Computed values

- O vacancy near where SiO2 meets the (11-20) face of 4H-SiC, z = 1.7 Å into a-SiO2 (z = 0 at interface 2), bonding neighbors: 2 Si: TASK (remark: one site in one model; the defect moves or rebonds away from this site; the same calculation in HSE06 missed its lab check) (+2/0) charge transition level above the VBM of 4H-SiC 0.80 eV